Crystal	Case	Theory	Remark	Result
aqueous Si-N bond scission in Si(NH2)3-NH2 (a cluster representing silicon nitride) by HF in the presence of H3O⁺	3 additional explicit water molecules, 1 M preassociated etchant, alternative associative pathway, not the lowest path found	r2SCAN-D4/SMD//B3LYP-D4	this method missed its lab check; ωB97M-V's Si-N barriers are far below those from measured etch rates	free energy of activation ΔG_act (25 °C, max. rise from reactants or any prior minimum) 34.9 kJ/mol
hydrolytic cleavage of the indium–arsenic bond of the InAs model compound In(OH)2(H2O)-AsH2 by H3O⁺ in aqueous acid	hydrolysis reaction, 3 additional explicit waters, etchant concentration 1 mol/L	PBE0-D3(BJ)/SMD//B3LYP-D4	this method missed its lab check; the metal has fewer neighbors than in many solids, so may react far more easily than its film; the metal may hold too few waters; ωB97M-V's barriers on metals are below measured ones	free energy of activation ΔG_act (25 °C, max. rise from reactants or any prior minimum) 86.7 kJ/mol; per-bond log10 TST rate (rate in s⁻¹) for 1 M etchant at T = 25 °C -2.4
cleavage of the Ge–Si bond by aqueous OH⁻ in the GeH(GeH3)(SiH3)-SiH3 cluster model of SiGe	with 3 extra water molecules treated explicitly, 1 mol L⁻¹ etchant, direct pathway involving no adduct	ωB97M-V/SMD//B3LYP-D4	this method missed its lab check; ωB97M-V's barriers for Ge and SiGe are far above those from measured etch rates	free energy of activation ΔG_act (25 °C, max. rise from reactants or any prior minimum) 126.7 kJ/mol; per-bond log10 TST rate (rate in s⁻¹) for 1 M etchant at T = 25 °C -9.4; log k_2 (Eyring, per bond, k_2 in M⁻¹ s⁻¹, 25 °C, infinite dilution) -9.4
wet-etch step in which aqueous HF and H3O⁺ together break the Si-N bond of SiH3-NHSiH3 (a cluster representing high-hydrogen-content nitride or polysilazane)	3 additional explicit water molecules, 1 M preassociated etchant, alternative associative pathway, not the lowest path found	ωB97M-V/C-PCM//B3LYP-D4	this method missed its lab check; rough, as a constrained structure stands in for a saddle; ωB97M-V's Si-N barriers are far below those from measured etch rates	free energy of activation ΔG_act (25 °C, max. rise from reactants or any prior minimum) 24.9 kJ/mol
aqueous Si-N bond scission in Si(NH2)3-NHSiH3 (a cluster representing silicon nitride) by H3PO4 in the presence of H3O⁺	associative mechanism, 3 additional explicit waters, preformed etchant complex at 1 mol/L	PBE0-D3(BJ)/SMD//B3LYP-D4	this method missed its lab check; probably overstates the barrier, as another protonated group would leave first; ωB97M-V's Si-N barriers are far below those from measured etch rates	free energy of activation ΔG_act (25 °C, max. rise from reactants or any prior minimum) 43.7 kJ/mol; per-bond log10 TST rate (rate in s⁻¹) for 1 M preassociated etchant at T = 25 °C 5.1
wet-etch step in which aqueous F⁻ breaks the Si-O bond of SiH3-OSiH3 (a cluster representing HSQ)	extra explicit waters: 3, etchant: 1 M, mechanism: associative	ωB97M-V/C-PCM//B3LYP-D4	this method missed its lab check; rough, as its top isn't a saddle	free energy of activation ΔG_act (25 °C, max. rise from reactants or any prior minimum) 67.0 kJ/mol; per-bond log10 TST rate (rate in s⁻¹) for 1 M etchant at T = 25 °C 1.1
Ge–O bond cleavage in Ge(OH)3-OSi(OH)3 (a cluster model of SiGe oxide) by aqueous OH⁻	extra explicit waters: 3, etchant: 1 M, mechanism: associative	ωB97M-V/SMD//B3LYP-D4	this method missed its lab check	free energy of activation ΔG_act (25 °C, max. rise from reactants or any prior minimum) 31.5 kJ/mol; per-bond log10 TST rate (rate in s⁻¹) for 1 M etchant at T = 25 °C 7.3
rupture of the Si–N linkage upon HF2⁻ attack on SiF3–NHSi(OH)3 (a molecular model of silicon nitride) in aqueous media	extra explicit waters: 3, etchant: 1 M, mechanism: associative	ωB97M-V/SMD//B3LYP-D4	this method missed its lab check; ωB97M-V's Si-N barriers are far below those from measured etch rates	free energy of activation ΔG_act (25 °C, max. rise from reactants or any prior minimum) 28.9 kJ/mol; per-bond log10 TST rate (rate in s⁻¹) for 1 M etchant at T = 25 °C 7.7
the aqueous cleavage of the Si-Si bond of Si(OH)3-SiH3 (a cluster model of silicon) by HF	3 further explicit waters, etchant at 1 mol/L, an alternative to the lowest path found, associative path	DLPNO-CCSD(T)/CBS//B3LYP-D4 plus ωB97M-V/SMD solvation	this method missed its lab check	free energy of activation ΔG_act (25 °C, max. rise from reactants or any prior minimum) 86.6 kJ/mol
aqueous-phase OH⁻ attack cleaving the Si–O linkage of a SiF3-OAs(OH)2 cluster representing arsenic-doped oxide	associative pathway, second alternative to the lowest one located, 3 additional explicit waters, etchant concentration 1 mol/L	ωB97M-V/C-PCM//B3LYP-D4	this method missed its lab check	free energy of activation ΔG_act (25 °C, max. rise from reactants or any prior minimum) 76.2 kJ/mol
the aqueous cleavage of the Ge-S bond of GeH2(OH)-SGeH3 (a cluster model of GeS2) by water	3 further explicit waters, in pure water, an alternative to the lowest path found, direct path with no adduct	r2SCAN-D4/SMD//B3LYP-D4	this method missed its lab check	free energy of activation ΔG_act (25 °C, max. rise from reactants or any prior minimum) 90.7 kJ/mol
cleavage of the Sc–O bond by aqueous OH⁻ in the Sc(OH)2(H2O)-OSc(OH)2(H2O) cluster model of Sc2O3	hydrolysis reaction, 3 additional explicit waters, etchant concentration 1 mol/L	ωB97M-V/SMD//B3LYP-D4	this method missed its lab check; the metal has fewer neighbors than in many solids, so may react far more easily than its film; the metal may hold too few waters; ωB97M-V's barriers on metals are below measured ones; forms with a further bridge, which can be much lower, were left out	free energy of activation ΔG_act (25 °C, max. rise from reactants or any prior minimum) 54.4 kJ/mol; per-bond log10 TST rate (rate in s⁻¹) for 1 M etchant at T = 25 °C 3.3